Calculated properties

crystal  symmetry  functional  mixing energy relative to GaAl$_3$N$_4$ and InAl$_3$N$_4$ in the P3m1 structure [meV/atom]
trigonal InGa$_2$Al$_9$N$_{12}$  No. 157  PET-MAD-S 1.6 (machine-learned potential)  -5.169